Simulation summary

formula; space group; functional; result
InAgSe; Cmcm; LDA; average DOS within approximately ±0.2 eV of the Fermi level 0.303 states/eV per atom
VGeBi; I4mm; HSEsol; "average DOS within approximately ±0.2 eV of the Fermi level 0.600 states/eV per atom; mean carrier speed at the Fermi energy 4.699 10⁵ m/s"